formula  symmetry  system  functional  remark  r2SCAN-calculated ΔΔE_ads(H − S) [eV]
Cu8Sn  I4/mmm  slab: large  r2SCAN  +1.03 eV on another face  1.82
Pt2Si  I4/mmm  slab: large  r2SCAN  −0.03 eV on another face  0.45